First-principles data

Calculations on Mg4Zn2As2Te3 (P63/mmc) with hybrid DFT (HSE06) yield a calculated band gap of 1.30 eV.
With hybrid DFT (HSE06), we obtain for ordered Ba0.5Sr1.5GaNbO6 (P4_2/mcm, tetragonal) a calculated band gap of 4.84 eV.
With hybrid DFT (HSE06), we obtain for MnFeAl3Si (Amm2, orthorhombic) a calculated band gap of 0.12 eV.
Calculations on HfSnS3 (Pnma) with hybrid DFT (HSE06) yield a calculated band gap of 1.83 eV.